Calculated properties

Calculations on an O atom (neighbours Ga at 1.85 Å (which has 4 O), Zn at 1.96 Å (4 O), In at 2.04 Å (5 O)) in a-InGaZnO₄ at a low density of 4.75 g/cm³ (quenched structure 4, no defects) with DFT-r2SCAN (remark: not checked against measurements; a learned potential made the glass) yield an initial-state oxygen 1s core-electron binding energy minus its mean value in the film without defects of -0.46 eV. With DFT-r2SCAN, we obtain for an O atom (bonded to 3 Ga; 2.89 Å from the defect) (the higher in shift of 2 such) at an O vacancy (charge 0; the missing O was bonded to 4 Ga; nearest metals Ga at 1.4 Å, Ga at 2.0 Å, Ga at 2.1 Å, Ga at 2.2 Å and Ga at 3.4 Å) in a-Ga₂O₃ (remark: not checked against measurements; a learned potential made the glass; with the core hole its sign may differ) an initial-state oxygen 1s core-electron binding energy minus its mean value in the film without defects of -0.07 eV and an initial-state contribution to the O 1s binding energy shift, referenced to the same atom with no defect present of -0.37 eV. With DFT-r2SCAN, we obtain for an O atom (bonded to 2 In and 1 Zn; 3.14 Å from the defect) at an O vacancy (charge 0; the missing O was bonded to 2 In and 1 Zn; nearest metals Zn at 1.7 Å, In at 1.9 Å, In at 2.1 Å, In at 3.3 Å and Zn at 3.5 Å) in amorphous In-Ga-Zn oxide (In:Ga:Zn = 2:1:3) (remark: not checked against measurements; a learned potential made the glass; it may ionize in a larger cell; with the core hole its sign may differ) an initial-state oxygen 1s core-electron binding energy minus its mean value in the film without defects of -0.22 eV and an initial-state contribution to the O 1s binding energy shift, referenced to the same atom with no defect present of 0.13 eV. Calculations on an O atom (bonded to 2 In and 1 Ga; to 1 In, 1 Ga and 1 Zn without the defect; 3.09 Å from the defect) at interstitial H (charge -1; as a hydroxyl; nearest metals Zn at 2.5 Å, In at 2.7 Å, In at 2.8 Å, Ga at 2.9 Å and Zn at 2.9 Å) in amorphous In-Ga-Zn oxide (In:Ga:Zn = 2:2:1) with DFT-r2SCAN (remark: not checked against measurements; a learned potential made the glass; it may ionize in a larger cell; metals trap two of the electrons, and in HSE06 such forms are almost never as stable as charge +1; includes a lasting rearrangement of the glass; without the cell's charged background, about 0.2 eV higher per unit of positive charge; with the core hole its sign may differ) yield an initial-state oxygen 1s core-electron binding energy minus its mean value in the film without defects of -0.52 eV and an initial-state contribution to the O 1s binding energy shift, referenced to the same atom with no defect present of 0.19 eV. With DFT-r2SCAN, we obtain for an O atom (bonded to 1 Ga and 3 Zn; 3.55 Å from the defect) at an O vacancy (charge +2; the missing O was bonded to 1 In and 3 Zn; nearest metals Zn at 2.2 Å, In at 2.4 Å, Zn at 2.8 Å, Ga at 3.0 Å and Zn at 3.0 Å) in amorphous In-Ga-Zn-O (In:Ga:Zn = 1:3:6) (remark: not checked against measurements; a learned potential made the glass; without the cell's charged background, about 0.2 eV higher per unit of positive charge; with the core hole its sign may differ) an initial-state oxygen 1s core-electron binding energy minus its mean value in the film without defects of 0.58 eV and an initial-state contribution to the O 1s binding energy shift, referenced to the same atom with no defect present of 0.34 eV. Calculations on an O atom (bonded to 1 In and 3 Zn; 3.87 Å from the defect) at an O vacancy holding one H (charge +1; as H on metal; the missing O was bonded to 1 In, 1 Ga and 1 Zn; nearest metals Ga at 1.8 Å, In at 2.1 Å, Zn at 2.4 Å, In at 3.2 Å and Zn at 3.3 Å) in amorphous In-Ga-Zn oxide (In:Ga:Zn = 4:2:3) with DFT-r2SCAN (remark: not checked against measurements; a learned potential made the glass; without the cell's charged background, about 0.2 eV higher per unit of positive charge; with the core hole its sign may differ) yield an initial-state oxygen 1s core-electron binding energy minus its mean value in the film without defects of 0.06 eV and an initial-state contribution to the O 1s binding energy shift, referenced to the same atom with no defect present of 0.10 eV. Calculations on an O atom (bonded to 1 In and 3 Zn; 3.02 Å from the defect) at an O vacancy holding two H (charge +2; as one H on metal and a hydroxyl; the missing O was bonded to 2 In and 2 Zn; nearest metals Zn at 1.8 Å, Zn at 2.3 Å, In at 2.5 Å, In at 2.6 Å and Zn at 2.8 Å) in amorphous In-Zn oxide (In:Zn = 1:3) with DFT-r2SCAN (remark: not checked against measurements; a learned potential made the glass; without the cell's charged background, about 0.2 eV higher per unit of positive charge; with the core hole its sign may differ) yield an initial-state oxygen 1s core-electron binding energy minus its mean value in the film without defects of 0.00 eV and an initial-state contribution to the O 1s binding energy shift, referenced to the same atom with no defect present of 0.18 eV. With DFT-r2SCAN, we obtain for an O atom (neighbours Zn at 1.97 Å (which has 4 O), In at 2.16 Å (7 O), In at 2.18 Å (5 O), In at 2.21 Å (5 O); 2.51 Å from the defect) at interstitial H (charge -1; as H on metal; nearest metals In at 1.9 Å, In at 1.9 Å, In at 3.0 Å, In at 3.1 Å and In at 3.4 Å) in amorphous In-Zn oxide (In:Zn = 2:1) (remark: not checked against measurements; a learned potential made the glass; the structure isn't a minimum in HSE06; usually not the lowest form at this charge; without the cell's charged background, about 0.2 eV higher per unit of positive charge; with the core hole its sign may differ) an initial-state oxygen 1s core-electron binding energy minus its mean value in the film without defects of -0.57 eV and an initial-state contribution to the O 1s binding energy shift, referenced to the same atom with no defect present of -0.65 eV.